Computed values

| compound | space group | system | functional | remark | specific surface energy [J/m²] |
|---|---|---|---|---|---|
| Al4AsP3 | P-43m | (210) surface | r2SCAN | may be polar | 1.35 |
| tetragonal CuIn5Se4S4 | P-42m, no. 111 | (001) face | r2SCAN | - | 0.22 |
| tetragonal CaHgSn2P4 | I-4, no. 82 | (112) face | r2SCAN+rVV10 | - | 0.66 |
| InGaS3 | Cmc21 | (010) surface | r2SCAN+rVV10 | - | 0.14 |